Simulation summary

| crystal | space group | system | theory | remark | result |
|---|---|---|---|---|---|
| Pt12AuSb3 | P4/mmm | neutral Pt vacancy (site 1 of 5), 32-atom cell, from the pure elements | r²SCAN+SOC | - | E_form 0.89 eV |
| AlGa7SiAs7 | P1 | close pair | r²SCAN+D3(BJ)-ATM | - | calculated largest spacing between adjacent energy levels near the Fermi level 1.131 eV; calculated HOMO-LUMO gap 0.000 eV |
| ordered Hf0.5Zr0.5B2 | P6/mmm | (11-20) surface plane, 9.4 Å film | PBEsol | - | DOS near E_F (about ±0.2 eV) 0.457 states/eV per atom |
| TcKO3 | P2_1/m | - | HISS | - | calculated min. direct gap 3.455 eV; hole effective mass (harmonic mean over directions) 4.850 m0 |
| Mg3Cd2HgS6 | Cm | neutral S vacancy (site 2 of 6), 36-atom cell, from the pure elements | SevenNet-0 (machine-learned potential) | - | E_form 2.24 eV |
| MoWSnSe5S | Cm | - | r²SCAN+D3(BJ) | doubtful: the gap is so narrow that the bands may be crossed or inverted | calculated bandgap 0.06 eV |
| SnAgSc | P-6m2 | (11-20) surface plane, 4.7 Å film | WC | - | E_vac − E_F 4.31 eV |
| PtBr2I2 | P-1 | neutral iodine vacancy defect (site 1 of 2), 30-atom cell | rVV10 | doubtful | total magnetic moment per cell 0.467 μB; maximum atom-resolved spin moment 0.081 μB |